First-principles data

When a neutral Ge-on-Ru antisite in LaRu2GeP [I4mm] (25-atom cell) is calculated with r²SCAN, the density of states within about 0.4 eV of the Fermi level is 0.482 states/eV per atom.
When AlSnS₂ [#166] is calculated with r2SCAN+rVV10, the density of states within about 0.4 eV of the Fermi level is 0.173 states/eV per atom.